{"compound": "reaction Hf(N(CH3)2)2N* → Hf(N(CH3)2)N* + N(CH3)2* on Hf/N-terminated HfN(100)", "method": "optB88-vdW//rev-vdW-DF2", "remark": "the same calculation in rev-vdW-DF2 missed its lab check; the saddle has no imaginary mode on a rigid slab; the program warned about an electronic state", "E_a from the adsorbed reactant [eV]": 1.39}
{"compound": "fluorinated α-Al2O3(0001), with 15.3 F per nm²", "system": "ligand transfer F* + AlCl(CH3)2 → CH3* + AlFCl(CH3), which hands CH3 to a top Al atom (originally bonded to 3 O and 3 F), 1.37 nm² cell", "method": "HSE06-D3(BJ)//r²SCAN+rVV10", "remark": "not checked against measurements; a surface atom is also pulled from its site; the product has a lower form", "reaction energy ΔE = E(separated products) − E(separated reactants) [eV]": 2.26, "product desorption energy [eV]": 1.76}
{"compound": "three-step thermal ALD of NiSi with Ni(CH2CHCH2)2, SiCl4 and H2 pulses, in that order, on NiSi(111) with mixed Ni–Si termination", "system": "doses: 10 Pa for 2 s then 100 Pa for 10 s then 100 Pa for 10 s, with 5 s purges", "method": "a mean-field microkinetic model on optB88-vdW//rev-vdW-DF2 (worse than guessing on published processes)", "remark": "this model missed its lab check; growth from the precursor alone may be false; the model has no sink for the precursor's carbon, so any that stays limits growth; no growth of NiSi, with solid C favoured; that may be false, as this functional puts deposition too far uphill; not yet steady", "net areal density of Ni atoms added per cycle at 200 °C [atoms/nm²]": 0.0093, "net areal density of Si atoms added per cycle at 200 °C [atoms/nm²]": 0.00}
{"compound": "α-quartz SiO2", "system": "Y on the Si site (YSi), N↑ − N↓ equivalent to 2 μB at q = +1 and 1 μB at q = 0", "method": "HISS", "remark": "it has rearranged away from the named sites; the same atoms are lower as another defect; such values missed their lab check", "FWHM at 0 K of the luminescence from electron capture by a centre of charge +1 [eV]": 0.62}
{"compound": "hydroxylated m-ZrO2(-111) surface (4.5 bridging OH/nm²)", "system": "reaction C4H10O3P* + H2O → BuPO3H2 + OH* at a full inhibitor layer of butylphosphonic acid (bound by BuPO3H2 + OH* → PC4H10O3* + H2O; 4.5 per nm²), 1.33 nm² periodic slab, gas held at 10 Pa", "method": "transition-state theory on ωB97M-V//r²SCAN+rVV10", "remark": "r2SCAN+rVV10 missed its lab check on layers' densities and losses; a higher saddle may lie on the way; other bonds change too; the reference surface relaxed to a lower form", "log10(net TOF / s⁻¹) at 150 °C, without competing reactions": -14.8, "log10(net TOF / s⁻¹) at 250 °C, without competing reactions": -10.1, "log10(net TOF / s⁻¹) at 350 °C, without competing reactions": -6.9, "log10(net TOF / s⁻¹) at 450 °C, without competing reactions": -4.6}
{"compound": "Pca2₁ ZrO2 with 6.25% Ti on the cation sites", "system": "biaxially strained (+3%) (111) film, single Zr30Ti2O64 SQS, coherent polarization reversal, O-crossing path through Pbcm (cation planes traversed)", "method": "r²SCAN+rVV10", "remark": "not checked against measurements; the polar phase is strongly distorted", "polarization reversal barrier [meV per formula unit]": 168.4, "energy of the switched state referenced to the as-built state, dopants staying on the same sites [meV per formula unit]": 9.0, "c-axis spontaneous polarization, half the polarization change on switching [μC/cm²]": 80.2, "out-of-plane P_s [μC/cm²]": 45.2}
{"compound": "adlayer of CH3CH(CH2)CH3 on Al-terminated γ-TiAl(110)", "system": "surface cell area 1.37 nm²", "method": "rev-vdW-DF2", "remark": "not checked against measurements; the surface itself rearranges", "average formation energy per adsorbate with respect to CH4 and H2 gases, 1.5 adsorbates/nm² [eV]": 2.28, "average formation energy per adsorbate with respect to CH4 and H2 gases, 2.2 adsorbates/nm² [eV]": 2.27, "average formation energy per adsorbate with respect to CH4 and H2 gases, 2.9 adsorbates/nm² [eV]": 2.26, "average formation energy per adsorbate with respect to CH4 and H2 gases, 3.7 adsorbates/nm² [eV]": 2.25, "average formation energy per adsorbate with respect to CH4 and H2 gases, 4.4 adsorbates/nm² [eV]": 2.30, "average formation energy per adsorbate with respect to CH4 and H2 gases, 5.1 adsorbates/nm² [eV]": 2.47}
{"compound": "amorphous In-Ga-Zn oxide (In:Ga:Zn = 1:1:4)", "system": "O atom (bonded to 1 In and 3 Zn at 1.98 to 2.12 Å), defect-free, quenched sample 4", "method": "r²SCAN with semicore states", "remark": "such values missed their lab check; a learned potential made the glass; the sign means little, as η is near 1", "¹⁷O QCC (C_Q) [MHz]": 1.56}
{"compound": "Mo self-diffusion along the Σ3 (111)[1-10] symmetric tilt grain boundary in bcc Mo", "method": "RPBE", "remark": "the same calculation in r2SCAN missed its lab check", "E_f(V_Mo) [eV]": 0.87, "Mo self-interstitial atom formation energy [eV]": 0.99}
{"compound": "nonpolar orthorhombic Pbcn polymorph of Hf0.5Zr0.5O2 at an Lu cation fraction of 6.25% and a compensating O-vacancy site fraction of 1.56%", "system": "no applied stress, one SQS realization with cell contents Hf15Zr15Lu2O63", "method": "PBEsol", "remark": "not checked against measurements", "shortest lattice parameter of the pseudocubic cell [Å]": 4.974, "intermediate edge length of the pseudocubic cell [Å]": 5.211, "longest pseudocubic lattice parameter [Å]": 5.673}
{"compound": "dissociation of PH2Cl into PHCl and H in the gas phase", "method": "PBE0-D3(BJ)//ωB97X-D3(BJ)", "remark": "not checked against measurements", "dissociation energy at 0 K [eV]": 3.12}
{"compound": "isolated Ir adatom on Ir(111) with in-surface Mn at a concentration of 1/4 ML", "method": "r²SCAN+rVV10", "remark": "not checked against measurements; the program warned about an electronic state; the added element's arrangement is assumed", "activation energy for adatom hopping along the easiest direction [eV]": 0.613}
{"compound": "SiMe2(NMe2)2 adsorbed on fluorinated wurtzite ZnO(10-10), with 11.9 F per nm²", "system": "non-dissociative adsorption, θ = 0.75 nm⁻²", "method": "rev-vdW-DF2//r²SCAN+rVV10", "remark": "not checked against measurements; the surface is metastable, as it has a lower form; a bond of the surface opens", "adsorption energy E_ads (negative = exothermic) [eV]": -1.51}
{"compound": "AlCu", "space_group": "C2/m", "system": "Ni on the Cu site (NiCu), the 4i Cu position whose shortest interatomic distance is 2.49 Å, to Al, lattice parameter β = 125°", "method": "PBEsol + defect scattering theory", "remark": "not checked against measurements", "direction-averaged residual resistivity per atomic percent in the dilute limit [μΩ cm per at.%]": 0.987}
{"compound": "low-density amorphous InGaZnO4 (4.75 g/cm³) with an O vacancy", "system": "number of atoms: 168, sample index: 2", "method": "HSE06 (relaxed in HSE06)", "remark": "a learned potential made the glass; not checked against measurements; the RPA puts such levels lower in energy", "E_CBM − ε(+2/0), each charge state in its own ground-state site [eV]": 0.26}
{"compound": "atomic Cl adsorbed on Al-terminated RuAl(100)", "method": "rev-vdW-DF2", "remark": "this method missed its lab check on binding energies", "ΔG of adsorption at 200 °C and a pressure of 10 Pa, harmonic adsorbate model [eV]": -3.26, "ΔG of adsorption at 300 °C and a pressure of 10 Pa, harmonic adsorbate model [eV]": -3.06, "ΔG of adsorption at 400 °C and a pressure of 10 Pa, harmonic adsorbate model [eV]": -2.86}
{"compound": "hexagonal ZnO (P63mc) with Ca substituting for 2.78% of the Zn atoms (1.2×10²¹ cm⁻³)", "system": "periodic charge-neutral doping, pristine r2SCAN lattice constants, SOC not included", "method": "TASK on r²SCAN geometries", "remark": "not checked against measurements", "host-band free-carrier density normalised to the dopant density": 0.00}
{"compound": "dissociation of adsorbed SiHI into SiI* and H* on Si-terminated Mo5Si3(110)", "method": "harmonic transition-state theory on optB88-vdW//rev-vdW-DF2", "remark": "the same calculation in rev-vdW-DF2 missed its lab check on barriers", "log10 of the forward rate constant in s⁻¹ at 200 °C": 6.3, "log10 of the forward rate constant in s⁻¹ at 300 °C": 7.4, "log10 of the forward rate constant in s⁻¹ at 400 °C": 8.2, "log₁₀(k_−1/s⁻¹), reverse step, per site with θ = 1 for each reacting adsorbate, T = 300 °C": 5.7}
{"compound": "the gas-phase reaction Al(C2H5)I2 → AlHI2 + C2H4", "method": "transition-state theory on ωB97M-V//PBE0-D3(BJ) with Lindemann falloff", "remark": "this method missed its lab check on main-group rates", "log10(k/s⁻¹) at 300 °C and 100 Pa N2": -1.1}
{"compound": "Pca2₁ Hf0.5Zr0.5O2 with 6.25% Ca on cation sites, compensated by vacancies on 3.12% of O sites", "system": "0 GPa, one Hf15Zr15Ca2O62 quasirandom supercell, spatially uniform +P to −P switching, cross-plane oxygen motion through Pbcm", "method": "PBEsol", "remark": "not checked against measurements", "polarization reversal barrier [meV per formula unit]": 142.2, "energy of the switched state referenced to the as-built state, dopants staying on the same sites [meV per formula unit]": 1.1, "c-axis spontaneous polarization, half the polarization change on switching [μC/cm²]": 63.9}
{"compound": "WO3", "space_group": "P2_1/c", "system": "Ge on the W site (GeW)", "method": "DD-RSH-CAM", "(3+/2+) charge transition level above the VBM [eV]": 1.79, "(3+/2+) charge transition level below the CBM [eV]": 2.10, "(2+/−) charge transition level above the VBM [eV]": 2.04, "(2+/−) charge transition level below the CBM [eV]": 1.85, "(−/2−) charge transition level above the VBM [eV]": 2.25, "(−/2−) charge transition level below the CBM [eV]": 1.64}
{"compound": "gaseous MoSCl3", "system": "name: trichlorosulfidomolybdenum", "method": "ωB97X-D3(BJ)", "Mo–S distance [Å]": 2.054, "center-to-ligand d_min(Mo–Cl) [Å]": 2.225, "largest Mo–Cl separation between centre and ligand [Å]": 2.234, "min ∠Cl-Mo-Cl [°]": 102, "largest Cl–Mo–Cl bond angle [°]": 111, "θ_min(Cl–Mo–S) [°]": 107}
{"compound": "gaseous GeBrI", "system": "name: bromoiodogermylene", "method": "r²SCAN-D4//ωB97X-D3(BJ)", "remark": "not checked against measurements; probably a little low, as the bonds to iodine come out too short", "vertical electron affinity [eV]": 1.56, "VDE of the anion [eV]": 1.91}
{"compound": "the gas-phase dissociation CF3CO → CF3 + CO", "system": "parent molecule: trifluoroacetyl radical", "method": "PBE0-D3(BJ)//ωB97X-D3(BJ)", "remark": "not checked against measurements", "dissociation energy at 0 K [eV]": 0.46}
{"compound": "1L-WSe2 on polar 1L-In2S3 (α-In2Se3 type)", "system": "2×2/√3×√3 stacking, 30° rotation, mismatch taken up by the polar layer, its sixfold-coordinated side facing WSe2 and its dipole pointing away", "method": "r²SCAN+rVV10", "remark": "not checked against measurements; rough, as the gap is nearly or fully closed", "top of the WSe2 valence band referred to the vacuum level under the polar layer [eV]": -3.952, "conduction band discontinuity, E_c(WSe2) − E_c(polar layer) [eV]": 1.677, "conduction band edge E_c of WSe2 with respect to the vacuum level beneath the polar layer [eV]": -2.257}
{"compound": "zinc-blende InP", "space_group": "F-43m", "system": "Ru on In's site", "method": "HSE06", "remark": "less sure for a partly filled d or f shell", "(+/0) charge transition level above the VBM [eV]": 0.83, "(+/0) charge transition level below the CBM [eV]": 0.58}
{"compound": "gas-phase reaction InCl2(O2CH) → InHCl2 + CO2", "method": "ωB97M-V//PBE0-D3(BJ)", "remark": "not checked against measurements", "H_TS − H_reactants at 298 K, single step [kJ/mol]": 161.7, "ΔG^‡ for one step at 298 K, 1 bar [kJ/mol]": 160, "ΔG^‡ for one step at 500 K, 1 bar [kJ/mol]": 158, "ΔG^‡ for one step at 700 K, 1 bar [kJ/mol]": 157}
{"compound": "monoclinic HfO2", "system": "N interstitial (N_i), charge 0, spin 1/2, about C1 symmetry, nucleus: O with 3 Hf at 2.04 to 2.16 Å, 2.5 Å from the atom with the most spin", "method": "HSE06", "¹⁷O principal hyperfine coupling constant (smallest in magnitude) [MHz]": -5.90, "oxygen-17 hyperfine interaction tensor eigenvalue with the middle absolute value [MHz]": -6.15, "¹⁷O A-tensor eigenvalue of largest magnitude [MHz]": -33.1, "core-polarization contribution to the ¹⁷O isotropic hyperfine coupling constant [MHz]": 7.34}
{"compound": "bare Co(0001) surface", "system": "F atom (in F4S; bonded to S; F-S 1.62 Å) of reacted SF6 (split into F4S (on Co) and 2 × F (on Co)), 1.19 nm⁻² coverage", "method": "r²SCAN ΔSCF on r²SCAN+rVV10 geometries", "remark": "its lab check passed, but had no case like this; other products may be lower", "binding energy E_b of the fluorine 1s level with respect to the Fermi energy after calibration to one experimental line [eV]": 686.52}
{"compound": "TiC", "space_group": "Fm-3m", "system": "Au on Ti's site", "method": "r²SCAN", "Bader charge on Au [e]": 0.46, "μ(Au) [μ_B]": 0.0, "V_rel [Å3]": 3.2, "minimum Au-C distance [Å]": 2.21}
{"compound": "Pca2₁ ZrO2 with 12.5% Lu on cation sites, compensated by vacancies on 3.12% of O sites", "system": "no applied stress, one SQS realization with cell contents Zr28Lu4O62", "method": "r²SCAN+rVV10", "remark": "not checked against measurements; uncertain, as one strain is very soft", "arithmetic mean of the Voigt and Reuss bulk moduli [GPa]": 205, "isotropic aggregate shear modulus, (G_V + G_R)/2 [GPa]": 80}
{"compound": "β′-CdAg", "system": "after r2SCAN structural relaxation", "method": "HSE06", "remark": "the lattice has imaginary phonons at 295 K in one or more functionals", "mean Fermi velocity v_F [×10⁵ m/s]": 17.4}